First-principles data

Ba2ZrO2Se2 in I4/mmm
functional: GGA-PBEsol
θ$_D$^el: 314.1 K

Rh$_4$CuNiAl$_6$ in C2/m, no. 12
functional: HSE
θ$_D$^el: 485.7 K

SrPdSn2 in Cmcm
functional: HSE
θ$_D$^el: 219.3 K

Mn3Cu2IrSi6 in C2/m
functional: HSE
θ$_D$^el: 355.8 K